Simulation summary

Task: estimate the PBEsol result for a Zn dopant on a Cu site in 2H-CuO₂Y (space group P6₃/mmc) (1 in 8).
Answer: substitution energy E_sub 0.93 eV

Task: estimate the r2SCAN result for Sn substituting for Nb in Nb3S4 (space group P63/m) (1 in 12).
Answer: substitution energy E_sub 3.68 eV

Task: estimate the PBEsol result for an As dopant on a Si site (4-fold site) in Cu₄Si₃Sr₂Zn (space group C222) (1 in 9).
Answer: substitution energy E_sub -0.43 eV

Q: What does PBEsol give for a La dopant on a Ba site in Au₂BaCa₂ (space group Cmc2₁) (1 in 6)?
A: The substitution energy E_sub is 0.15 eV.

Q: What does PBEsol give for a P dopant on a Te site (site 1 of 2) in BiSc₅Te₄ (space group C2/m) (1 in 12)?
A: The substitution energy E_sub is -1.51 eV.

Q: What does r2SCAN give for a Zn dopant on a Hg site in AgAlHg₂Se₄ (space group I4̄2m) (1 in 8)?
A: The substitution energy E_sub is -1.13 eV.

Q: What does r2SCAN give for a Ni dopant on a Nb site (7-fold site) in Nb₅Te₄ (space group I4/m) (1 in 15)?
A: The substitution energy E_sub is 0.22 eV.

Q: What does PBEsol give for a Te dopant on a Ta site in gadolinium tantalate (GdTaO₄) (space group P2/c) (1 in 4)?
A: The substitution energy E_sub is 7.32 eV.

Task: estimate the r²SCAN+SOC result for Zr substituting for Sc (11-fold site) in Sc6RuP2 (space group P31m) (1 in 18) (remark: doubtful: it includes the strain energy of another functional's geometry).
Answer: substitution energy E_sub -0.09 eV

Task: estimate the PBEsol result for Nb substituting for Ta in TaIrCoAl (space group P4mm) (1 in 8).
Answer: substitution energy E_sub 0.09 eV

Task: estimate the r2SCAN result for a Hf dopant on a Zn site in cubic spinel zinc gallate (1 in 8) (remark: doubtful).
Answer: substitution energy E_sub 0.03 eV

Task: estimate the PET-OMat-S (machine-learned potential) result for a Co dopant on a Cu site (5-fold site) in Cu₃La₂PdZn₄ (space group P4̄m2) (1 in 12).
Answer: substitution energy E_sub 0.37 eV

Q: What does r2SCAN give for an O dopant on a N site (site 3 of 5) in C₂Hf₃N₅Nb₄ (space group P1) (1 in 10)?
A: The substitution energy E_sub is -1.60 eV.

Task: estimate the vdW-DF-C09 result for a Ni dopant on an In site in blue gold (AuIn₂) (1 in 16) (remark: doubtful: it includes the strain energy of another functional's geometry).
Answer: substitution energy E_sub 1.73 eV

Q: What does rev-vdW-DF2 give for a W dopant on a Zr site in InSSeZr (space group R3m) (1 in 7) (remark: doubtful: it includes the strain energy of another functional's geometry)?
A: The substitution energy E_sub is 3.44 eV.

Task: estimate the r²SCAN+SOC result for a Sb dopant on an As site in AsPdY (space group P4/nmm) (1 in 8).
Answer: substitution energy E_sub 0.58 eV